First-principles data

non-crystalline In-Zn oxide of metal composition In:Zn = 2:1, O atom (of a hydroxyl; neighbours Zn at 1.96 Å (which has 4 O), Zn at 1.97 Å (4 O), In at 2.46 Å (5 O); H at 0.973 Å; 0.97 Å from the defect) at interstitial H (charge -1; as a hydroxyl; nearest metals Zn at 2.3 Å, Zn at 2.4 Å, Zn at 2.7 Å, In at 2.7 Å and In at 3.0 Å) | LAK on r2SCAN geometries (remark: such values missed their lab check; a learned potential made the glass; it may ionize in a larger cell; metals trap two of the electrons, and in HSE06 such forms are almost never as stable as charge +1) | NQCC C_Q for ¹⁷O: -6.41 MHz | asymmetry η$_Q$ of the quadrupole coupling tensor: 0.24
ordered In$_{0.5}$Al$_{0.5}$P in P-4m2, Se$_{\mathrm{P}}$ defect | DD-RSH-CAM (remark: a further charge may be stable; this method missed its lab check) | highest stable charge state: 1 e | minimum stable charge q$_{min}$: 0.00 e
polar orthorhombic (Pca21) Hf0.25Zr0.75O2 with La on 12.5% of the cation sites and compensating vacancies on 3.12% of the O sites, stress-free, one quasi-random Zr21Hf7La4O62 cell, single domain, axis 1 the long one and 3 along the polarization as counted from fluorite | DFT-HSE06 (remark: not checked against measurements; the polar phase is strongly distorted) | piezoelectric charge constant d33: -0.6 pm/V | piezoelectric charge constant d31: -2.6 pm/V | piezoelectric charge constant d32: -1.4 pm/V | piezoelectric charge constant d15: -0.6 pm/V | piezoelectric charge constant d24: 8.4 pm/V | d33,f piezo coefficient of a clamped thin film (c-axis direction): -1.62 pm/V
diffusion of the Cu vacancy along the coincidence interface of Al-terminated θ-CuAl2(001) with N-terminated WC-type TaN(0001), matched at 3:15 surface cells, rotated by 15°, TaN strained by 0.1% and -3.7% | DFT-PBEsol (remark: the same calculation in r2SCAN missed its lab check; an idealized interface; may depend on the cell's width) | energy barrier to migration along [010]: 0.96 eV | energy barrier to migration along [-100]: 0.96 eV | lowest-direction migration energy relative to bulk: 0.18 eV | migration barrier in the easiest direction minus the bulk's, plus the segregation energy: -0.49 eV